| formula | space group | system | method | bulk modulus [GPa] |
|---|---|---|---|---|
| Cd2MnPN4 | Fmm2 | - | GGA-PBEsol | 165 |
| Co4Zn3Sn | I4/mmm | - | SevenNet-0 (machine-learned potential) | 161 |
| Ba2CaS3 | P-3m1 | constrained to the Ba2SrS3 lattice | PET-OMAD-S (machine-learned potential) | 38 |
| C5H8Cl8Ta2O5 | P2_1/c | - | rVV10 | 13 |
| Ni3Mo2Al | P4/mmm | - | MACE-MPA-0 (machine-learned potential) | 216 |
| TaAu | Cmme | - | GGA-PBEsol | 200 |
| Nb3Cr | P63/mmc | - | SevenNet-l3i5 (machine-learned potential) | 202 |
| LaCrC2 | Amm2 | - | GGA-PBEsol | 142 |
| NaLaCu2I6 | R-3 | - | PET-OMat-S (machine-learned potential) | 15 |
| W3Nb3Pt2 | Pmm2 | - | HSE06 | 268 |
| KHgF3 | Pm-3m | - | vdW-DF3-opt2 | 57 |
| LuVPO | Pmma | - | SevenNet-l3i5 (machine-learned potential) | 110 |
| Zr4N5 | C2/m | - | MACE-MPA-0 (machine-learned potential) | 195 |
| Zn4S2SeTe | Pm | - | Stillinger-Weber (force field) | 85 |
| V2WSi6 | C222 | - | MACE-MPA-0 (machine-learned potential) | 256 |
| TiFeNi2 | I4/mmm | - | PET-OMat-S (machine-learned potential) | 158 |
| Sr2UMgO6 | Fm-3m | - | GGA-PBEsol | 120 |
| NiZr4N5 | I4/m | - | PET-OMat-S (machine-learned potential) | 223 |
| LuSb2O4Cl | P4/mmm | - | MACE-MPA-0 (machine-learned potential) | 84 |
| PtAg3 | I4/mmm | constrained to the PtZn3 lattice | HSE06 | 293 |
| Mn2CoSi | I4/mmm | - | LDA | 260 |
| Nb4CN3 | Cmmm | - | PET-MAD-S 1.6 (machine-learned potential) | 261 |
| Sc8Sn4TeSe3 | R-3m | - | GGA-PBEsol | 72 |
| Sn6SSe3Te2 | P3m1 | - | PET-OMAD-S (machine-learned potential) | 49 |